Computed values

* Ni5Fe2Cr (I4/mmm, No. 139): r2SCAN ΔH_f 0.0 eV per atom
* RuLiKBr6 (P312, No. 149): r2SCAN+rVV10 m_e* (∥ ab) 9.9 mₑ, electron mass parallel to the c-axis 11 mₑ
* FeYb2SbO7 (Imma, No. 74): r2SCAN+U formation energy relative to the convex hull 1 meV per atom, crystal density 8.06 g/cc, formation energy with SOC -2.616 eV per atom
* Tl(H2)(SH) (Pmc21): r2SCAN+rVV10 average volume per atom 19 Å³/atom
* CuPd9Ti2 (P4/mmm, No. 123): r2SCAN real permittivity ε′ at 633 nm -4.7, ε″(633 nm) 37
* Cu2InAlSe3S (P1): r2SCAN electron density-of-states effective mass 0.13 mₑ, effective density of states in the conduction band at 300 K 1.2e+18 cm^-3, energy separation to the next conduction band 1.40 eV, m_h* 1.0 mₑ, density of states effective mass of holes 1.7 mₑ, effective density of states for holes at T = 300 K 5.4e+19 cm^-3
* AcMnTl2Cl8 (P-1, No. 2): r2SCAN+U+rVV10 ΔH_f -1.7 eV per atom
* La3Te2S (P-3m1, No. 164): r2SCAN+rVV10 average volume per atom 31 Å³/atom